r2SCAN+rVV10 predicts that TiO2(110) [P42/mnm] covered by cubic CaF2(111) has an interface separation energy of 0.96 J m-2, a shortest interatomic distance across the interface of 1.94 Å and an interface dipole potential step ΔV of -0.57 eV.